DFT results

Within r2SCAN, EuHfSi₂O₇ [No. 5] is found to have a quadrupole coupling size (Hf) of 1201 MHz, a highest NQR line (Hf) of 254 MHz, a field gradient Vzz (Si) of 2.33 ×10²¹ V/m² and a field gradient's asymmetry (Si) of 0.96.

GeBr₄ [No. 14] was studied in HSE06, where its calculated band gap equals 4.21 eV.

Within r²SCAN+U shifted to the HSE06 gap, CeGaO3 [Pnma] is found to have a refractive index at long wavelengths of 2.03, an electronic permittivity of 4.14, a refractive index at 589 nm of 2.07, a birefringence at long wavelengths of 0.029, a birefringence at 589 nm of 0.032 and a Abbe number of 42.

RhPd14Cu [Amm2] was studied in r2SCAN, where its electrons per atom (filled shells, Rh 4d) equals 8.2, its band centre from the Fermi level (filled shells, Rh 4d) equals -2.53 eV, its electrons per atom (filled shells, Pd 4d) equals 9.3, its band centre from the Fermi level (filled shells, Pd 4d) equals -2.63 eV, its electrons per atom (filled shells, Cu 3d) equals 9.8 and its band centre from the Fermi level (filled shells, Cu 3d) equals -2.01 eV.

Within r2SCAN, strontium indium germanide (SrIn₄Ge₂) [No. 65] is found to have a resistivity times mean free path along worst axis of 17.4 ×10⁻¹⁶ Ω m².

Within r²SCAN+rVV10, the 121Sb Mössbauer spectrum of Y5Sb4Te [I4/m] is found to have an isomer shift against InSb (Sb) of 1.59 mm/s, a quadrupole coupling (Sb) of 0.74 mm/s, a field gradient Vzz (Sb) of -1.68 ×10²¹ V/m² and a field gradient's asymmetry (Sb) of 0.14.

Within r2SCAN, Pt₂AgSn₄ intermetallic [No. 166] is found to have a nearest neighbours (Pt–Sn) of 2.70 Å and a nearest neighbours (Pt–Ag) of 2.77 Å.

La₄IrPtAg₂ intermetallic [No. 10] was studied in r2SCAN, where its mean Bader charge (La) equals 1.45 e, its mean Bader charge (Ir) equals -1.92 e, its mean Bader charge (Pt) equals -1.76 e and its mean Bader charge (Ag) equals -1.05 e.